Calculated properties

r²SCAN+rVV10 with HSE06 band edges gives MgPdF6 (0001) [R-3] covered by CaF2 (111) [Fm-3m] an Ev(CaF2) - Ev(MgPdF6) of -0.0881 eV and an Ec(CaF2) - Ec(MgPdF6) of 5.17 eV.
r²SCAN+rVV10 with HSE06 band edges gives Th3P4 (100) [I-43d] covered by ZnGa2O4 (100) [Fd-3m] an Ev(ZnGa2O4) - Ev(Th3P4) of -3.70 eV and an Ec(ZnGa2O4) - Ec(Th3P4) of 0.176 eV.
r²SCAN+rVV10 with HSE06 band edges predicts that I4/mcm KN3(100) on I41/amd ScPO4(100) has an Ev(KN3) - Ev(ScPO4) of 1.34 eV and an Ec(KN3) - Ec(ScPO4) of 0.150 eV.
r²SCAN+rVV10 with HSE06 band edges gives AlInN2 (010) [Pmc21] [wurtzite (10-10)] covered by InGaN2 (010) [Pmc21] [wurtzite (10-10)] an Ev(InGaN2) - Ev(AlInN2) of 0.358 eV and an Ec(InGaN2) - Ec(AlInN2) of -0.562 eV.
r²SCAN+rVV10 with HSE06 band edges predicts that CuInS2 (103) [I-42d] covered by Rb2PtC2 (10-10) [P-3m1] has an Ev(Rb2PtC2) - Ev(CuInS2) of 0.637 eV and an Ec(Rb2PtC2) - Ec(CuInS2) of 0.937 eV.
r²SCAN+rVV10 with HSE06 band edges gives CdSe (110) [F-43m] covered by SrTiO3 (110) [Pm-3m], fit 2 an Ev(SrTiO3) - Ev(CdSe) of -1.69 eV and an Ec(SrTiO3) - Ec(CdSe) of 0.260 eV.
r²SCAN+rVV10 with HSE06 band edges predicts that Na2S (111) [Fm-3m] covered by K2O (111) [Fm-3m] has an Ev(K2O) - Ev(Na2S) of 1.22 eV and an Ec(K2O) - Ec(Na2S) of 0.846 eV.
r²SCAN+rVV10 with HSE06 band edges predicts that K3OI (100) [Pm-3m] covered by GaN (11-20) [P63mc] has an Ev(GaN) - Ev(K3OI) of 0.626 eV and an Ec(GaN) - Ec(K3OI) of 1.47 eV.
r²SCAN+rVV10 with HSE06 band edges predicts that NiSi3P4 (100) [I-42m] covered by BaO2 (001) [I4/mmm] has an Ev(BaO2) - Ev(NiSi3P4) of -0.230 eV and an Ec(BaO2) - Ec(NiSi3P4) of 2.71 eV.
r²SCAN+rVV10 with HSE06 band edges predicts that I41/a CaZnF4(112) on Pmn21 Ag3PS4(010) has an Ev(CaZnF4) - Ev(Ag3PS4) of -3.90 eV and an Ec(CaZnF4) - Ec(Ag3PS4) of 1.62 eV.
r²SCAN+rVV10 with HSE06 band edges gives I41/amd BaCu2O2(112) on Imma SiB3(010) an Ev(BaCu2O2) - Ev(SiB3) of -0.519 eV and an Ec(BaCu2O2) - Ec(SiB3) of -0.124 eV.
r²SCAN+rVV10 with HSE06 band edges predicts that BaGeO3 (001) [P212121] covered by InP (100) [F-43m] has an Ev(InP) - Ev(BaGeO3) of 3.01 eV and an Ec(InP) - Ec(BaGeO3) of -1.12 eV.
r²SCAN+rVV10 with HSE06 band edges predicts that Cu2ZnSnSe4 (100) [I-4] covered by CdS (100) [F-43m] has an Ev(CdS) - Ev(Cu2ZnSnSe4) of -1.21 eV and an Ec(CdS) - Ec(Cu2ZnSnSe4) of 0.132 eV. As measured, the interface of CdS with Cu2ZnSnSe4 has a conduction band offset of 0.6 eV (CdS's edge is the higher, spike type, approximate, interdiffused interface, depends on CdS deposition, depth-resolved UV photoemission).
r²SCAN+rVV10 with HSE06 band edges predicts that P63/mmc K3Sb(0001) on P42/mnm TiO2(101) has an Ev(K3Sb) - Ev(TiO2) of 2.62 eV and an Ec(K3Sb) - Ec(TiO2) of 0.119 eV.
r²SCAN+rVV10 with HSE06 band edges predicts that MgF2 (101) [P42/mnm] covered by MgB9N (0001) [R-3m] has an Ev(MgB9N) - Ev(MgF2) of 5.33 eV and an Ec(MgB9N) - Ec(MgF2) of -1.95 eV.
r²SCAN+rVV10 with HSE06 band edges predicts that PbF2 (111) [Fm-3m] covered by SrZn2As2 (0001) [P-3m1] has an Ev(SrZn2As2) - Ev(PbF2) of 3.67 eV and an Ec(SrZn2As2) - Ec(PbF2) of -0.666 eV.
r²SCAN+rVV10 with HSE06 band edges predicts that Sr3GeO (100) [Pnma] covered by La2SiO5 (10-1) [P21/c] has an Ev(La2SiO5) - Ev(Sr3GeO) of -4.83 eV and an Ec(La2SiO5) - Ec(Sr3GeO) of 0.751 eV.
r²SCAN+rVV10 with HSE06 band edges gives Pnma SrCaSi(001) on Cmc21 Rb2Se3(110) an Ev(SrCaSi) - Ev(Rb2Se3) of 0.798 eV and an Ec(SrCaSi) - Ec(Rb2Se3) of 0.0949 eV.
r²SCAN+rVV10 with HSE06 band edges predicts that Ge2ON2 (100) [Cmc21] covered by CaNb2O6 (100) [Pbcn] has an Ev(CaNb2O6) - Ev(Ge2ON2) of 2.26 eV and an Ec(CaNb2O6) - Ec(Ge2ON2) of 3.09 eV.
r²SCAN+rVV10 with HSE06 band edges predicts that ZnSe (110) [F-43m] covered by CuScO2 (11-22) [P63/mmc], fit 2 has an Ev(CuScO2) - Ev(ZnSe) of -0.320 eV and an Ec(CuScO2) - Ec(ZnSe) of 0.991 eV.
r²SCAN+rVV10 with HSE06 band edges gives Fm-3m NiO(100) on Fm-3m LiF(100) an Ev(NiO) - Ev(LiF) of 3.87 eV and an Ec(NiO) - Ec(LiF) of -3.35 eV.
r²SCAN+rVV10 with HSE06 band edges predicts that RbO (001) [Immm] covered by B6As (10-11) [R-3m], fit 2 has an Ev(B6As) - Ev(RbO) of -1.11 eV and an Ec(B6As) - Ec(RbO) of -1.21 eV.
r²SCAN+rVV10 with HSE06 band edges predicts that P21/c La2SiO5(100) on Pnnm RuP2(010) has an Ev(La2SiO5) - Ev(RuP2) of -2.68 eV and an Ec(La2SiO5) - Ec(RuP2) of 2.52 eV.
r²SCAN+rVV10 with HSE06 band edges predicts that Sb2Se3 (101) [Pnma] covered by Ba2ZrO4 (001) [I4/mmm] has an Ev(Ba2ZrO4) - Ev(Sb2Se3) of 0.439 eV and an Ec(Ba2ZrO4) - Ec(Sb2Se3) of 3.71 eV.
r²SCAN+rVV10 with HSE06 band edges predicts that Pm-3m SrZrO3(110) on F-43m ZnSe(110) has an Ev(SrZrO3) - Ev(ZnSe) of -2.04 eV and an Ec(SrZrO3) - Ec(ZnSe) of 0.471 eV.
r²SCAN+rVV10 with HSE06 band edges predicts that Si (110) [Fd-3m] covered by OsSi (110) [P213] has an Ev(OsSi) - Ev(Si) of 0.524 eV and an Ec(OsSi) - Ec(Si) of 0.203 eV.
r²SCAN+rVV10 with HSE06 band edges predicts that Th2N2Te (103) [I4/mmm] covered by BaTi2O5 (10-1) [C2] has an Ev(BaTi2O5) - Ev(Th2N2Te) of -2.68 eV and an Ec(BaTi2O5) - Ec(Th2N2Te) of -1.16 eV.
r²SCAN+rVV10 with HSE06 band edges predicts that CdSnP2 (100) [I-42d] covered by MgO (100) [Fm-3m] has an Ev(MgO) - Ev(CdSnP2) of -1.01 eV and an Ec(MgO) - Ec(CdSnP2) of 4.49 eV.
r²SCAN+rVV10 with HSE06 band edges gives F-43m TiNiSn(110) on F-43m BN(110) an Ev(TiNiSn) - Ev(BN) of 2.32 eV and an Ec(TiNiSn) - Ec(BN) of -2.88 eV.
r²SCAN+rVV10 with HSE06 band edges predicts that PdS (001) [P42/m] covered by BaTiO3 (100) [P4mm] has an Ev(BaTiO3) - Ev(PdS) of -1.95 eV and an Ec(BaTiO3) - Ec(PdS) of 0.456 eV.
r²SCAN+rVV10 with HSE06 band edges gives AlN (10-10) [P63mc] covered by LaCuOSe (101) [P4/nmm] an Ev(LaCuOSe) - Ev(AlN) of 2.24 eV and an Ec(LaCuOSe) - Ec(AlN) of -0.777 eV.
r²SCAN+rVV10 with HSE06 band edges gives BaSnO3 (110) [Pm-3m] covered by TlBiS2 (10-14) [R-3m] an Ev(TlBiS2) - Ev(BaSnO3) of 2.91 eV and an Ec(TlBiS2) - Ec(BaSnO3) of 0.722 eV.